Computed values

Crystal; Space group; System; Functional; Average DOS within approximately ±0.2 eV of the Fermi level [states/eV per atom]
TiNiGeSi; Pmn21; (100) surface, 7.7 Å film; GGA-PBEsol; 0.537